DFT results

BaSr2Zr3O9 (P-3m1)
functional: mBJ
m$_{e}$*: 0.60 m0

tetragonal hafnium silicate (P-42$_{1}$m, no. 113), same cell size and shape as HfTiO$_{4}$
functional: GGA-PBE
m$_{e}$*: 0.45 m0

HfZrSi2O8 (Amm2)
functional: GGA-PBE
m$_{e}$*: 0.40 m0

orthorhombic ordered Cd$_{0.25}$Zn$_{0.75}$S$_{0.5}$Te$_{0.5}$ (Cmm2, no. 35), under uniaxial strain of +1% in the [001] direction
functional: r²SCAN
m$_{e}$*: 0.15 m0

cubic rubidium hexafluorosilicate (Fm-3m, no. 225), same cell size and shape as K$_{2}$SiF$_{6}$
functional: MS2
m$_{e}$*: 0.52 m0

ScAl2BN4 (P3m1)
functional: GGA-PBE
m$_{e}$*: 0.80 m0

monoclinic Al$_{3}$B$_{4}$N$_{7}$ (Cm, no. 8), under 8 GPa
functional: GLLB-SC
m$_{e}$*: 0.61 m0

monoclinic ordered In$_{0.4}$Ga$_{0.2}$Al$_{0.4}$P (Cm, no. 8), ε$_{biax}$ = -1% in the (001) plane
functional: AM05
m$_{e}$*: 0.35 m0